First-principles data

reaction Mo(C6H6)2* + O* → Mo(cyclo[CCHCHCHCHCH])(C6H6)* + OH* on Mo(110) | harmonic transition-state theory on optB88-vdW//rev-vdW-DF2 (remark: the same calculation in rev-vdW-DF2 missed its lab check on barriers) | log10(k_f/s⁻¹) at 200 °C, per site at unit coverages -1.1 | log10(k_f/s⁻¹) at 300 °C, per site at unit coverages 1.3 | log10(k_f/s⁻¹) at 400 °C, per site at unit coverages 3.0 | 300 °C reverse rate constant per site at unit coverages, log10(k/s⁻¹) -19.1